First-principles data

According to r²SCAN on r²SCAN+rVV10 geometries, an F atom (bonded to 2 Hf of the surface) of reacted F2 (split into 2 × F (on Hf)) on amorphous HfO2 bearing 6.7 fluorine atoms per square nanometer (surface coverage 0.84 nm⁻²) (remark: one small patch, and a learned potential made the glass; the surface is metastable, as it has a lower form; other products may be lower) has a F Bader charge (ground state) of -0.75 e, a Bader charge on core-ionised F, counting the hole's positive charge of 0.00 e and an increase in the adsorbate's Bader electron population with the core hole (an overestimate of the charge transfer) of 0.25.